Simulation summary

We ran r²SCAN on Co on Ir's site in IrAl (space group Pm-3m) and found that its q_Bader(Co) is -0.97 e, its μ(Co) is 1.43 μ_B, its defect relaxation volume is -2.9 Å³, its shortest Co-Al interatomic distance is 2.52 Å and its shortest Co-Ir interatomic distance is 3.01 Å.
We ran r2SCAN on r2SCAN+rVV10 geometries on a surface Co atom (bonded to 7 Si, and to Zr of the adsorbate; 0.6 Å below the adsorbate-free surface's top heavy atom; one of 3 alike) beside intact adsorbed ZrCp(NMe2)3 on (111)-oriented CoSi₂ with a bare surface ending in the atomic planes Si, Co, Si (θ = 0.91 nm⁻²) (remark: partly dissociated, with a bond stretched by over 18%) and found that its Q_Bader of Co (ground state) is -1.15 e and its q_Bader(Co) with the core hole (hole charge included) is -0.86 e.
When cobalt replacing zirconium in zirconium(IV) carbide (space group Fm3̄m, cubic) is calculated with r²SCAN, the q_Bader(Co) is 0.78 e, the μ(Co) is 0 μ_B, the defect relaxation volume is -7.4 Å³ and the shortest Co-C interatomic distance is 2.31 Å.
When an Co atom dissolved interstitially in amorphous Zr₂Al₂O₇ (charge state -1, averaged over the lowest-energy site in each cell) is calculated with r²SCAN (remark: a learned potential made the glass), the net atomic charge of Co from Bader analysis is 0.11 e and the total spin moment of the cell is 1 μ_B.
When an Co atom dissolved interstitially in amorphous HfSiO₄ (charge state 0, averaged over cells) is calculated with r²SCAN (remark: a learned potential made the glass; charge or spin leaves the guest in some cells; an electronic state is unsure), the q_Bader(Co) at the migration saddle is 0.67 e and the host strain energy at the saddle point of the hop is 1.38 eV.
We ran r²SCAN on vacancy-mediated cobalt diffusion in rhodium aluminide (space group Pm3̄m, cubic) (occupying the Rh lattice site, associated with a missing Rh atom) and found that its Q_Bader(Co), lowest-energy state is -1.21 e, its Co magnetic moment in the lowest-energy configuration is 1.16 μ_B, its relaxation volume in the lowest-energy state is -6.5 Å³, its shortest Co-Al distance in the lowest-energy state is 2.53 Å and its shortest Co-Rh distance in the lowest-energy state is 2.97 Å.